{"formula": "isolated neutral B–Bi atom pair", "case": "lowest electronic state found, relative to the separated-atom limit", "xc": "scalar-relativistic LDA", "remark": "not checked against measurements", "pair interaction energy at an interatomic distance of 0.5 Å [eV]": 704.6, "pair interaction energy at an interatomic distance of 0.6 Å [eV]": 402.4, "pair interaction energy at an interatomic distance of 0.7 Å [eV]": 236.7}
{"formula": "isolated neutral Ne–Cd atom pair", "case": "lowest electronic state found, relative to the separated-atom limit", "xc": "scalar-relativistic ωB97M-V", "remark": "not checked against measurements", "pair interaction energy at an interatomic distance of 1.8 Å [eV]": 3.023, "pair interaction energy at an interatomic distance of 2 Å [eV]": 1.493, "pair interaction energy at an interatomic distance of 2.2 Å [eV]": 0.769, "pair interaction energy at an interatomic distance of 2.4 Å [eV]": 0.403, "pair interaction energy at an interatomic distance of 2.6 Å [eV]": 0.209, "pair interaction energy at an interatomic distance of 2.8 Å [eV]": 0.104}
{"formula": "isolated neutral He–S atom pair", "case": "lowest electronic state found, relative to the separated-atom limit", "xc": "scalar-relativistic LDA", "remark": "not checked against measurements", "pair interaction energy at an interatomic distance of 1.2 Å [eV]": 2.166, "pair interaction energy at an interatomic distance of 1.3 Å [eV]": 1.482, "pair interaction energy at an interatomic distance of 1.4 Å [eV]": 1.154, "pair interaction energy at an interatomic distance of 1.5 Å [eV]": 1.021, "pair interaction energy at an interatomic distance of 1.6 Å [eV]": 0.993, "pair interaction energy at an interatomic distance of 1.8 Å [eV]": 0.752}
{"formula": "isolated neutral Ba–Ta atom pair", "case": "lowest electronic state found, relative to the separated-atom limit", "xc": "scalar-relativistic LDA", "remark": "not checked against measurements", "pair interaction energy at an interatomic distance of 0.9 Å [eV]": 483.7, "pair interaction energy at an interatomic distance of 1 Å [eV]": 307.0, "pair interaction energy at an interatomic distance of 1.1 Å [eV]": 197.6}